Calculated properties

| Compound | Theory | Remark | Result |
|---|---|---|---|
| a single Cu adatom on Cu(100) with Zn in a quarter of its top layer | r2SCAN+rVV10 | not checked against measurements; the added element's arrangement is assumed | E_a for hopping along the fast-diffusion direction 0.605 eV; adatom–substrate atom exchange barrier 0.734 eV |
| isolated Ru adatom on a monolayer of Al grown pseudomorphically on Ru(0001) | RPBE | not checked against measurements; the added element's arrangement is assumed | E_a for hopping along the fast-diffusion direction 0.332 eV |